DFT results

Calculations on the reaction CH3CH2CH3* → CH3CH2CH2* + H* on Al-terminated γ-TiAl(110) with harmonic transition-state theory on r²SCAN+rVV10//rev-vdW-DF2 (remark: the same calculation in rev-vdW-DF2 missed its lab check on barriers; a lower minimum than the products' lies just after the saddle; the slab's lower magnetic state isn't used) yield a log10 kb (s⁻¹ per site, unit coverages) at 300 °C of 1.7. Calculations on a W atom (in C10H24N3W; bonded to 3 N, and to O of the surface) of the adsorbed product of the step O-H* + W(NtBu)2(NMe2)2 → O-W(NtBu)2(NMe2)* + HNMe2 on SiO₂(101) (α-cristobalite, single SiOH: 4.9 nm⁻²) (θ = 0.61 nm⁻²) with PBEsol ΔSCF on r²SCAN+rVV10 geometries (remark: not checked against measurements; the product may have lower forms; less sure for a transition metal in a compound) yield a core-level W 4f7/2 binding-energy shift (relative to W bonded to 4 N in gaseous W(NtBu)2(NMe2)2) of 0.85 eV. With PBE0-D3(BJ)/SMD//B3LYP-D4, we obtain for the aqueous cleavage of the Si-Si bond of Si(SiH3)F2-SiH3 (a cluster model of silicon) by HF2⁻ (3 further explicit waters, etchant at 1 mol/L, associative path) (remark: this method missed its lab check; in ωB97M-V/SMD it lies below a neighboring minimum, so is no barrier from that side) a ΔG(isolated reactants → TS4 with 2 H transfers) at 25 °C of 27.1 kJ mol⁻¹. Calculations on the (4 4 -1) surface of NiAl [Pm-3m] (unreconstructed, vicinal to (110), lowest-energy edge termination in PBEsol at midway chemical potentials, whose least coordinated atom is Al with 7 neighbours, with 0.5 more Al atoms per period than the crystal and its terraces would have) with DFT-PBEsol (remark: not checked against measurements) yield a surface energy γ (chemical potentials midway between the pure elements' limits) of 1.94 J/m². With DFT (LDA), we obtain for Mg-doped tetragonal (P42/nmc) HfO₂ with Mg on 9.38% of cation sites and compensating vacancies on 4.69% of O sites (fully relaxed, single Hf₂₉Mg₃O₆₁ SQS) (remark: the same calculation in r2SCAN+rVV10 missed its lab check; the tetragonal cell is distorted, and is tetragonal only on average; nearer to cubic than to tetragonal) an orientationally averaged static dielectric constant, clamped cell of 25.6, a lowest eigenvalue of the clamped static dielectric tensor of 23.8, an intermediate principal component of the static permittivity tensor (clamped) of 24.3 and a highest principal static relative permittivity at constant strain of 28.6. With HSE06 on r²SCAN geometries, we obtain for an In atom (bonded to 5 O; 3.70 Å from the defect) at an O vacancy (charge 0; the missing O was bonded to 2 In and 2 Zn; nearest metals Zn at 1.5 Å, Zn at 1.9 Å, In at 1.9 Å, In at 2.4 Å and Ga at 3.5 Å) in amorphous InGaZnO4 (cooled at 270 K/ps) (remark: such values missed their lab check, which had only other elements; a learned potential made the glass) an indium-115 quadrupolar coupling C_Q of -270 MHz. Calculations on bis(ethylcyclopentadienyl)ruthenium adsorbed on a full inhibitor layer of butylphosphonic acid (bound by BuPO3H2 → PC4H10O3* + ½ H2; 5.9 per nm²), less one molecule per cell, on bare Mo(110) (1.54 nm² cell, gas at 10 Pa) with transition-state theory on rev-vdW-DF2//r²SCAN+rVV10 (remark: not checked against measurements; the reference layer relaxed to a lower form; with estimated vibrations) yield a log10 of the equilibrium fractional coverage of the molecular (non-dissociated) precursor state at 250 °C, ignoring its reactions of -9.7. Calculations on Ir [Fm3̄m, No. 225] (constant hydrostatic P = 8 GPa, tension ∥ [111], other σij relaxed, σ and ε referenced to the state under P alone) with DFT-r2SCAN (remark: past the first instability in r2SCAN) yield a lowest vibrational frequency of a small supercell strained 10% in tension (rigid translations removed, imaginary shown as negative) of -1.66 THz and a lowest vibrational frequency of a small supercell strained 15% in tension (rigid translations removed, imaginary shown as negative) of -3.20 THz. Calculations on SiClI adsorbate on Ni-terminated δ-Ni₂Si(100) (lattice axes b < a < c) with optB88-vdW//rev-vdW-DF2 (remark: the same calculation in rev-vdW-DF2 missed its lab check; an adsorbate has partly split) yield a formation energy ΔEf with respect to gaseous HCl, SiH₄, HI and H₂ of -3.38 eV. With RPBE on rescaled r²SCAN geometries, we obtain for a free-standing 0.63 nm thick (100) film of W [Im-3m] (4 atomic layers) (remark: not checked against measurements) an energy per atom relative to the bulk crystal at 0 K of 1.203 eV/atom and a (E − E_bulk)/A at 0 K (A the nominal surface area) of 3.77 J/m². Calculations on gaseous SnF4(AsH3) (name: (arsine)tetrafluorotin) with PBE0-D3(BJ)//ωB97X-D3(BJ) (remark: not checked against measurements) yield a vertical ionisation energy (VIE) of 11.57 eV, a first adiabatic ionization energy (cation fragmented but still loosely held together) of 9.76 eV, an electron affinity (vertical) of 0.94 eV, an EA (adiabatic, anion made up of loosely associated fragments) of 2.18 eV and a VDE of the anion (dissociated into weakly bound fragments) of 4.11 eV. With r²SCAN with HSE06 band edges, we obtain for a Ni substitutional on Sc (Ni_Sc) in Al₇ScN₈ [Cm, No. 8] (ordered phase of the alloy) (remark: this method missed its lab check on levels) a ZPL for capture of a valence-band hole (initial charge state -1) of 2.89 eV, a reorganization energy for hole capture by the q = -1 defect of 0.54 eV, a mean energy of the phonons coupled to hole capture by a centre of charge -1 of 82 meV, a Huang–Rhys factor (lower bound) for hole capture in the -1 charge state of 6.5, a classical energy barrier for hole capture by multiphonon emission at charge -1 of 2.59 eV and a 300 K emission peak width (FWHM) for capture of a VBM hole by the -1 charge state of 0.51 eV. Calculations on a free-standing (010) film of 6 cation layers cut from antipolar orthorhombic (Pbca) ZrO2 (indexed on a 10.1 × 5.3 × 5.1 Å cell, at -3% biaxial strain, bare) with r²SCAN on r²SCAN+rVV10 geometries (remark: not checked against measurements) yield a surface energy γ (mean of both faces, relative to the equally strained crystal) of 1.81 J/m², an excess energy over the strain-free bulk monoclinic polymorph (P21/c) of 579.6 meV per cation, a ΔE_bulk of the parent crystal at the same strain vs. the strain-free m-phase (P21/c) of 124.7 meV per cation and an unsigned vacuum potential jump ΔV_vac between opposite faces of 0.00 eV. Calculations on H2 adsorbed on Ru(0001) precovered with 11.8 O per nm² (1.02 nm² cell) with rev-vdW-DF2 (remark: this method missed its lab check on clean surfaces; a stray imaginary mode, so a lower structure may lie near) yield a binding energy to the surface (negative if bound) of -0.07 eV. Calculations on the aqueous equilibrium [Ni(C6H5O2)(H2O)4]⁺ ⇌ [Ni(C6H4O2)(H2O)4] + H⁺ (ligand, in any protonation state: catecholate) with r²SCAN-D4/SMD//B3LYP-D4 with no outer waters and a literature proton hydration energy (remark: the same calculation in ωB97M-V/SMD missed its lab check; the method's mean absolute error on like measurements is 4.0 log units; a structure keeps a stray imaginary mode) yield a dissociation constant (pKa, 25 °C) of 5.0. With binary-encounter-Bethe (BEB) theory on Hartree-Fock orbitals with an ωB97M-V threshold, we obtain for gaseous SiCl3(NHtBu) (name: (tert-butylamino)trichlorosilane) (remark: not checked against measurements) an ionization rate constant Kiz for Maxwellian electrons at Te = 2 eV of 3.3e-16 m³/s, an ionization rate constant Kiz for Maxwellian electrons at Te = 3 eV of 3.2e-15 m³/s, an ionization rate constant Kiz for Maxwellian electrons at Te = 5 eV of 2.5e-14 m³/s and an ionization rate constant Kiz for Maxwellian electrons at Te = 10 eV of 1.5e-13 m³/s.